Calculated properties

When a free-standing 2D crystal of platinum diselenide (2L, parallel, top-layer Se over bottom-layer Pt) is calculated with PBE+D3(BJ), the ionization energy is 5.1 eV.